- Zn2PbAs (Pm): MACE-MPA-0 (machine-learned potential) (remark: doubtful) lowest zone-centre optic mode frequency (negative when imaginary) 33.30 1/cm
- monoclinic Al2GaInO6 (#8), +1.5% biaxial strain in the (010) plane: HSE06@PBE theoretical minimum direct band gap 4.494 eV
- brownmillerite Sr2In2O5 (Ima2), +1.6% uniaxial strain along [100]: DFT (PBE) electron effective mass 0.28 m_0
- cubic Cs2GeI6 (#225): MACE-MPA-0+D3(BJ) (machine-learned potential) polycrystalline shear modulus in the Voigt-Reuss-Hill approximation 3.67 GPa, E_VRH 10.00 GPa, C11 14.12 GPa, C12 11.04 GPa, C44 6.49 GPa, Poisson's ratio ν_H in the Hill approximation 0.362
- PtNiGeSi (Pmc21): MACE-MPA-0 (machine-learned potential) average volume per atom 14.5 A^3/atom
- rhombohedral GaYO3 (#155): SevenNet-l3i5+D3(BJ) (machine-learned potential) polycrystalline shear modulus in the Voigt-Reuss-Hill approximation 61.83 GPa, E_VRH 164.6 GPa, C11 277.8 GPa, C12 141.2 GPa, C13 113.0 GPa, C33 203.3 GPa
- monoclinic AlSc3YN5 (#8), +1% biaxial strain in the (010) plane, other dimensions held: PET-OMat-S+D3(BJ) (machine-learned potential) elastic strain energy 2.966 meV/atom, mean in-plane stress (negative in compression) 4.028 GPa
- tetragonal Ti4H5 (#111), +3% biaxial strain in the (001) plane: DFT (PBEsol) density of states N(E) averaged over approximately E_F ± 0.2 eV 0.589 states/eV per atom, elastic strain energy 5.877 meV/atom, mean in-plane stress (negative in compression) 3.631 GPa